formula  space group  theory  result
KCuPO4  Pbca  r2SCAN  m*h,a 10 m_0; hole effective mass along the b axis 10 m_0
Y2Zn3Ge  Fmmm  r2SCAN  maximum ρλ over the transport axes 25.3 ×10⁻¹⁶ Ω m²